Simulation summary

- Ta$_2$O$_5$ in the amorphous state, reaction Ta-O + HBr → Ta-Br + H-O of one molecule with one Ta-O bond, for one 1.81 Å bond taken as typical, leaving O linking 2 Ta at 141°, attacked Ta 5-fold coordinated by O, before uptake of the gas molecule: r²SCAN+rVV10 (remark: a learned potential made the glass) QTAIM charge of the attacked Ta center 2.90 e, Bader charge on the leaving O atom -1.14 e